Calculated properties

formula; symmetry; method; calculated band gap [eV]
orthorhombic Al1 Cu1 Ti1 Zn1; Pmmm, no. 47; rSCAN; 0.00